First-principles data

crystal & symmetry & system & functional & remark & defect formation enthalpy ΔHf [eV] \\
\hline
WScRa2O6 & Fm-3m & neutral antisite W on the Sc sublattice, relative to the pure elements, supercell of 40 atoms & optPBE-vdW & doubtful: it includes the strain energy of another functional's geometry & 5.50 \\
Ti6ZnBi & P-6m2 & neutral Ti vacancy (site 2 of 2), 24-atom cell, from the pure elements & WC & doubtful: it includes the strain energy of another functional's geometry & 1.55 \\
MgFe2 & Fd-3m & neutral Fe vacancy, 24-atom cell, Mg-rich & HSE & doubtful: it includes the strain energy of another functional's geometry & 1.29 \\
Cu2AgSbS4 & I-42m & neutral Cu self-interstitial, relative to the pure elements, supercell of 32 atoms & HSE & doubtful: it includes the strain energy of another functional's geometry & 1.32 \\
Zn3Rh2IrZr3 & P31m & neutral vacant Rh site, relative to the pure elements, supercell of 27 atoms & r2SCAN+SOC & doubtful: it includes the strain energy of another functional's geometry & 2.59 \\
Pd2LaBaAs2 & P-3m1 & neutral vacant La site, relative to the pure elements, supercell of 24 atoms & SevenNet-0 (machine-learned potential) & - & 4.32 \\
Al7P2As3Sb2 & R3m & neutral Al self-interstitial, relative to the pure elements, supercell of 56 atoms & HSE & doubtful: it includes the strain energy of another functional's geometry & 3.29 \\
Al6Ni5Pt & Cmmm & neutral vacant Ni site (site 3 of 3), relative to the pure elements, supercell of 36 atoms & GGA-PBEsol & - & 0.98 \\